| Crystal | Space group | Functional | DOS within ~0.2 eV of EF [states/eV per atom] | Spin polarization near EF [%] | Largest single-site spin moment (m_max) [μ_B] |
|---|---|---|---|---|---|
| NiY2O4 | I4/mmm, #139 | PBE | 0.338 | -55.46 | 0.293 |